First-principles data

Formula; System; Method; Result
protolytic elimination of HN(CH3)2 from SiH3N(CH3)2 + PH3 to form PH2SiH3 in the gas phase; -; ωB97X-D3(BJ); "Si-N distance (reacting bond in the first reactant) 1.72 Å; Si-N Mayer bond order (reacting bond in the first reactant) 1.11; Hirshfeld charge on the Si in the first reactant 0.34 e; H-P distance (reacting bond in the second reactant) 1.42 Å; H-P Mayer bond order (reacting bond in the second reactant) 0.98"
TS3 of aqueous Si-N bond cleavage in Si(NH2)2(OH)-NHSiH3 (a silicon nitride cluster model) by F⁻; "2 further explicit waters, etchant at 1 mol/L, associative path; at this point: Si-N breaks and H transfer"; B3LYP-D4/C-PCM; "Si-N distance (bond to the leaving group) 2.381 Å; magnitude of the imaginary frequency 161 cm-1"
second intermediate in the H3PO4-assisted hydrolysis of the Si–N bond of SiF3-NHSi(NH2)3 (silicon nitride cluster model) in aqueous solution; "3 further explicit waters, etchant at 1 mol/L, associative path; at this point: adduct"; B3LYP-D4/C-PCM; "Si-N distance (bond to the leaving group) 1.739 Å; Si-O distance (new bond) 1.676 Å; angle between the new bond and the bond to the leaving group 125 degrees"
second transition state (TS2) for breaking the Si-N bond of the Si3N4 model cluster SiF3-NHSiH3 with HF2⁻(aq); "2 further explicit waters, etchant at 1 mol/L, associative path; at this point: H transfer"; B3LYP-D4/C-PCM; "Si-N distance (bond to the leaving group) 1.790 Å; magnitude of the imaginary frequency 344 cm-1"